Simulation summary

Q: What does r2SCAN give for an O atom (bonded to 2 Ga and 2 Zn at 1.82 to 2.20 Å) in amorphous InGaZnO4 of low density (5.24 g/cm³) (defect-free, quenched sample 8) (remark: such values missed their lab check; a learned potential made the glass)?
A: The C_Q(¹⁷O) is -2.84 MHz and the asymmetry parameter of the nuclear quadrupole interaction is 0.88.